HISS gives Sn<sub>6</sub>SiO<sub>8</sub> in F-43m (at 2.5 GPa) a lowest q = 0 optical phonon frequency ν<sub>opt</sub> (minus sign if imaginary) of -97.62 cm-1.
GGA-PBEsol gives Mg<sub>2</sub>STe in R-3m a lowest q = 0 optical phonon frequency ν<sub>opt</sub> (minus sign if imaginary) of 66.07 cm-1.